Computed values

LiTiV2O6 (Cm) (-1.6% biaxial strain in the (100) plane) was studied in PBE+U, where its magnetization M equals 0.30 μB per atom.
Fe2CoPt (Cmcm) (+3% shear strain between [010] and [100]) was studied in PBEsol, where its magnetization M equals 1.85 μB per atom.
As measured, Co1 Fe1 (CsCl type (B2), Pm-3m) has a saturation moment per atom of 2.35 μB (atomically ordered). Co1 Fe1 (R$\bar{3}$m) was studied in PBE, where its magnetization M equals 2.01 μB per atom.
Co3 Si1 (P6$_{3}$/mmc) (moments aligned ferromagnetically) was studied in PBE, where its magnetization M equals 0.00 μB per atom.
Within LDA, Se4 Sn1 V1 (P2/m) (uniaxially strained by -1.5% along [010]) is found to have a magnetization M of 0.00 μB per atom.
C1 Co4 Fe4 N1 (P4/mmm) was studied in HSE06, where its magnetization M equals 1.90 μB per atom.
When unstrained Fe (Im-3m) is measured, the saturation moment per atom is 2.22 μB (ground state). Within PBEsol, Fe (Fm$\bar{3}$m) (biaxially strained by +4.5% in the (110) plane) is found to have a magnetization M of 1.11 μB per atom.
Mn1 Na2 O2 (C2/c) was studied in PBE+U, where its magnetization M equals 0.00 μB per atom.
As1 Ga1 Ni1 (F$\bar{4}$3m) (constrained to the NiSiAs lattice) was studied in PBE, where its magnetization M equals 0.00 μB per atom.
Fe1 O3 Si1 (C2/c) was studied in r²SCAN, where its magnetization M equals 0.80 μB per atom.
Within optB88-vdW, an ultrathin sheet of Se2 V1 (uniaxially strained by +1% along a shortest lattice vector, transverse dimensions unchanged) (remark: not the ground state; doubtful) is found to have a magnetization M of 0.14 μB per atom.
Within r²SCAN, Cr1 O6 Y3 (Cmc2$_{1}$) is found to have a magnetization M of 0.30 μB per atom.
F1 Fe1 O3 Zn2 (R$\bar{3}$c) was studied in r²SCAN, where its magnetization M equals 0.00 μB per atom.
MnZn3Fe8O16 (P-4m2) was studied in r²SCAN, where its magnetization M equals 1.25 μB per atom.
Within PBE, Co1 Rh1 (P$\bar{3}$m1) is found to have a magnetization M of 0.97 μB per atom.
Within PBE, Cd1 Mn1 O2 (R3m) (remark: not the ground state) is found to have a magnetization M of 1.22 μB per atom.